[r2SCAN+rVV10] K3ScH4F2 (P-1): electron band mass = 1.23 m_0
[LDA] CoLaC (P2₁/c, no. 14): DOS near E_F (about ±0.4 eV) = 0.521 states/eV per atom
[r2SCAN] (1 0 0) PtTl₂Cl₅Br surface (I4mm, no. 107), 13.8 Å thick film: EA = 5.5 eV
[PBEsol] NiInF₆ (R3̄, no. 148): magnetization M = 0.1 μ_B/atom
[HSE06] BiPt₆Mg (P4/mmm, no. 123), neutral Mg self-interstitial, 32-atom supercell: DOS near E_F (about ±0.4 eV) = 0.340 states/eV per atom
[PBEsol] PtRh₂Mg (P4/mmm, no. 123), Pd replacing Rh, on 1 of 16 sublattice sites: substitution energy = -0.3 eV
[rev-vdW-DF2] Sn₂Zr₆O (P4/mnc, no. 128), neutral Sn antisite on the Zr site (14-fold site), 36-atom supercell: DOS near E_F (about ±0.4 eV) = 0.730 states/eV per atom
[r2SCAN+D3(BJ)-ATM] NaBH3 (P-1), neutral B interstitial, 60-atom cell: net μ_spin per cell = 1 Bohr magnetons, largest atomic spin magnetic moment = 0.075 Bohr magnetons
[PBEsol] Ni₃Sr₂, (110) slab, thickness ≈ 9 Å: length of lattice vector a = 5.675 angstrom, b = 7.655 angstrom, mean nearest-neighbor separation = 2.533 angstrom, vertical height h between the lowest and highest atoms = 8.421 angstrom
[r2SCAN] Al₂AuTi₃ (P4/mmm, no. 123), neutral Al antisite on the Au site, 24-atom supercell: DOS near E_F (about ±0.4 eV) = 0.869 states/eV per atom
[LDA] (1 0 0) CuAuSrGe₂ surface (I4̄m2, no. 119), 8.7 Å thick film (remark: doubtful: it includes the strain energy of another functional's geometry): surface formation energy = 1.2 J/m2
[HISS] WHfSi₂C₄ (P3m1, no. 156): DOS near E_F (about ±0.4 eV) = 0.271 states/eV per atom
[r2SCAN] (1 0 0) Cu₂Rh₅Mn surface (I4/mmm, no. 139), 3.8 Å thick film (remark: doubtful): electron work function = 4.6 eV
[r2SCAN] ZnCu₃ (P6₃/mmc, no. 194): length of lattice vector a = 5.128 angstrom, c = 4.193 angstrom
[HSE06] Fe₃UB₂ (P6/mmm, no. 191), neutral B vacancy, 36-atom supercell: DOS near E_F (about ±0.4 eV) = 0.390 states/eV per atom
[r2SCAN+D4] Hg₅Cd₂Te₇ (I4̄m2, no. 119), neutral Hg vacancy (site 3 of 3), 28-atom supercell (remark: doubtful): net μ_spin per cell = 0.298 Bohr magnetons, largest atomic spin magnetic moment = 0.043 Bohr magnetons
[PET-OMAD-S (machine-learned potential)] Au₄Ca₃Ge₂ (C2/m, no. 12): lowest q = 0 optical phonon frequency ν_opt (minus sign if imaginary) = 39.20 cm^-1
[r2SCAN] MgSnSb2 (I-42d), (110) surface, 4.6 Å film: ionisation energy = 5.3 eV
[BLYP] Sc2HfPd3Ge3 (Amm2), neutral Ge-on-Sc antisite, 36-atom cell: DOS near E_F (about ±0.4 eV) = 0.508 states/eV per atom
[SOGGA] GaMn₃Hf₂ (R3̄m, no. 166), Sc replacing Hf, on 1 of 8 sublattice sites: substitution energy = 0.3 eV
[PBEsol] (112̄0) GaYN₂ surface (P3m1, no. 156), 3.5 Å thick film: surface formation energy = 0.9 J/m2
[PBEsol+DMFT] CoCu2Al3 (P3m1), (11-20) surface, 5.4 Å film: largest persistent d-electron local moment in the paramagnet = 0.929 Bohr magnetons, maximum instantaneous local moment of a d shell = 1.562 Bohr magnetons, quasiparticle mass renormalisation = 2.037
[HSE06] CoAlCl6, Zn substituting for Co in a sheet, 1 in 4 (remark: doubtful): ionisation energy = 8.5 eV
[r2SCAN] (0 1 0) InAuMgCa surface (Cmc2₁, no. 36), 5.2 Å thick film: DOS near E_F (about ±0.2 eV) = 0.682 states/eV per atom
[rev-vdW-DF2] ScGeBiTe₄ (R3m, no. 160), two-dimensional crystal, 1L nanosheet (remark: doubtful): EA = 5.0 eV
[HSE06] Cd₄OF₆ (P4₂/nmc, no. 137), neutral F vacancy (site 1 of 2), 44-atom supercell: calculated largest E_g near the Fermi energy = 3.262 eV, calculated energy separation between the highest filled and lowest empty states = 0.000 eV
[r2SCAN] ZrTi3Mn2 (P4/mmm), Co substituting for Mn, 25% Co: length of lattice vector a = 2.995 angstrom, c = 10.26 angstrom, mean dopant-site bond length (CN = 8) = 2.575 angstrom, atomic volume change ΔΩ/Ω_0 = -0.730 %
[r2SCAN+SOC] Zr3RuZn2 (P-3m1), (10-10) surface, 15.9 Å film: electron work function = 3.8 eV
[HSE06] ScGeNbO₆ (P4₂nm, no. 102), Fe replacing Ge, 25% Fe doping: length of lattice vector a = 4.668 angstrom, c = 9.077 angstrom, mean dopant-site bond length (CN = 6) = 1.917 angstrom, atomic volume change ΔΩ/Ω_0 = 0.643 %
[LDA] GeSi₁₁ (P31m, no. 157), Al replacing Si (site 5 of 5), on 1 of 66 sublattice sites (remark: doubtful: it includes the strain energy of another functional's geometry): substitution energy = 0.6 eV
[HSE06] Nb₃CN₂ (R32, no. 155), Sb replacing Nb (site 1 of 2), on 1 of 24 sublattice sites: DOS near E_F (about ±0.4 eV) = 0.280 states/eV per atom
[BEEF-vdW] (0 1 0) Ga₃InCu surface (P2₁/m, no. 11), 5.8 Å thick film: electron work function = 4.5 eV